Calculated properties

amorphous InGaZnO4, O atom (bonded to 1 In, 1 Ga and 2 Zn; to 1 In, 1 Ga and 1 Zn without the defect; 2.54 Å from the defect) at interstitial H (charge -1; as H on metal; nearest metals Zn at 1.6 Å, Ga at 1.7 Å, Zn at 3.0 Å, Zn at 3.2 Å and Ga at 3.3 Å) / LAK on r2SCAN geometries (remark: such values missed their lab check; a learned potential made the glass; usually not the lowest form at this charge) / oxygen-17 quadrupolar coupling C_Q: 3.28 MHz